First-principles data

cyclo[CH2CH2CH2CH2CH]* + * → cyclo[CH2CH2CH2CHCH]* + H* over Mo(110) by RPBE//rev-vdW-DF2 (remark: not checked against measurements) -> reaction energy (each species adsorbed separately) -0.53 eV
amorphous Si3N4 film surface with NH2 and NH site densities of 4.3 and 4.3 nm⁻², respectively, reaction N-H* + HBpin → N-B(pin)* + H2 (HBpin = pinacolborane), 1.16 nm² cell by rev-vdW-DF2//r²SCAN+rVV10 (remark: not checked against measurements; its edge-sharing tetrahedra may be unusually reactive; one patch of a glass that a learned potential made; the slab has a lower form) -> reaction energy (from the separated reactants to the adsorbed products) -1.12 eV, reaction energy (from the separated reactants to the separated products) -1.05 eV, reaction energy (from the separated reactants to the separated products, with the surface annealed) -1.16 eV, desorption energy of the gaseous product 0.07 eV
reaction Ir(C2H4)(acac)* → Ir(acac)* + C2H4* on Ir(111), acac: acetylacetonate by RPBE//rev-vdW-DF2 (remark: this method puts whole depositions too far uphill) -> reaction energy (each species adsorbed separately) 0.10 eV
rebonded SB steps on clean Si(001)-(2×1), reaction SiH2(g) → SiH2* (addition to dangling bonds; the Si atom bridges the two sites) at two neighbouring rebonded atoms at a step's foot (bare Si and bare Si), 4.73 nm² cell by r²SCAN+rVV10 (remark: not checked against measurements; a structure isn't fully relaxed; the steps were kept buckled, though a level form with spins is lower in some methods) -> reaction energy (from the separated reactants to the product) -4.04 eV
the reaction CH3* + O* → CH2* + OH* on Pt(111) by RPBE//rev-vdW-DF2 (remark: not checked against measurements) -> reaction energy (each species adsorbed separately) 0.17 eV
amorphous SiO2 with 4.1 OH per nm², reaction OH* + MeSO3H → O3SMe* + H2O (MeSO3H = methanesulfonic acid), 1.45 nm² cell by ωB97M-V//r²SCAN+rVV10 (remark: not checked against measurements; one patch of a glass that a learned potential made; the slab has a lower form) -> reaction energy (from the separated reactants to the adsorbed products) -0.85 eV, reaction energy (from the separated reactants to the separated products) -0.42 eV, desorption energy of the gaseous product 0.43 eV
Ru(0001) clean surface, reaction Ru(dmbd)(CO)3 → C9H9O3Ru* + H* (dissociative adsorption; dmbd = 2,3-dimethylbutadiene), 1.01 nm² cell by r²SCAN+rVV10 (remark: not checked against measurements; a further reaction gives a lower product; other bonds change too) -> reaction energy (from the separated reactants to the product) -4.32 eV
amorphous Al2O3 with 7.2 OH per nm², reaction GeH4 → GeH3* + H* (with the H going to the surface's O), 1.11 nm² cell by r²SCAN+rVV10 (remark: not checked against measurements; one patch of a glass that a learned potential made; the slab has a lower form) -> reaction energy (from the separated reactants to the adsorbed products, with the surface annealed) 0.19 eV
clean Cu(111) surface, reaction Ru(dmbd)(CO)3 → Ru(dmbd)(CO)2* + CO* (Ru(dmbd)(CO)3 = tricarbonyl(2,3-dimethylbutadiene)ruthenium) at a full inhibitor layer of butylphosphonic acid (bound by BuPO3H2 → PC4H10O3* + ½ H2; 5.4 per nm²), less one molecule per cell,, 1.48 nm² cell by optB88-vdW//r²SCAN+rVV10 (remark: not checked against measurements; the inhibitors move aside, over an unknown barrier; the reference layer relaxed to a lower form) -> reaction energy (from the separated reactants to the adsorbed products) 1.37 eV
adsorbate-free amorphous HfO2, etch step *HfBr3 + HBr(g) → *HfBr3-Br + H (on 1 O) (HBr splitting its H-Br bond; once the site has reacted with 3 HBr), 1.19 nm² cell by ωB97M-V//r²SCAN+rVV10 (remark: not checked against measurements; a surface atom is also pulled from its site; one patch of a glass that a learned potential made; other bonds change too; the product isn't quite the equation's) -> reaction energy (from the separated reactants to the product) -1.50 eV
the reaction CH3CHC* → CH2CHC* + H* on Co/Si-terminated CoSi(100) by optB88-vdW//rev-vdW-DF2 (remark: not checked against measurements) -> reaction energy (each species adsorbed separately) 0.20 eV
reaction Al(C2H5)2(Cp)* → Al(C2H5)2* + (Cp)* on Al/Rh-terminated RhAl(110) by r²SCAN+rVV10//rev-vdW-DF2 (remark: this method puts whole depositions too far uphill) -> reaction energy (each species adsorbed separately) 0.19 eV
bare TiN(100), reaction Mo(PhEt)2 → Mo(PhEt)* + PhEt* (Mo(PhEt)2 = bis(ethylbenzene)molybdenum) at a full inhibitor layer of acetic acid (bound by AcOH → C2H3O2* + ½ H2; 5.6 per nm²), less one molecule per cell,, 1.78 nm² cell by optB88-vdW//r²SCAN+rVV10 (remark: not checked against measurements) -> reaction energy (from the separated reactants to the adsorbed products) -1.25 eV
vitreous La2O3, reaction La-O + HF → La-F + H-O of one molecule with one La-O bond, at one 2.36 Å bond picked for a low transition state, with the attacked La bonded to 6 O, and the leaving O to 3 La at angles of 106° and 106° to the bond by r²SCAN on r²SCAN+rVV10 geometries (remark: the same calculation in r2SCAN+rVV10 missed its lab check on reaction energies; a learned potential made the glass; other bonds change too; the search is unsure in glasses with a metal; the molecule falls apart with no barrier; the attacked bond doesn't fully break) -> reaction energy (from the free gas and the empty glass, negative if favourable) -2.42 eV
reaction Rh(hfac)* + O* → Rh* + CF3C(O)2CHC(CF3)O* on Rh(211), hfac: hexafluoroacetylacetonate by RPBE//rev-vdW-DF2 (remark: this method puts whole depositions too far uphill) -> reaction energy (each species adsorbed separately) 1.54 eV
SiOₓ (amorphous, x = 1.75, cell formula Si40O70), reaction Si-Si + HF → Si-F + H-Si of one molecule with one Si-Si bond, at one 2.32 Å bond picked as typical, with the attacked Si bonded to 3 O and 1 Si, and the leaving Si to 2 O and 2 Si at angles of 106°, 106° and 117° to the bond by rev-vdW-DF2 on r²SCAN+rVV10 geometries (remark: the same calculation in r2SCAN+rVV10 missed its lab check on reaction energies; the glass is a bond-switching model) -> reaction energy (from the free gas and the empty glass, negative if favourable) -0.49 eV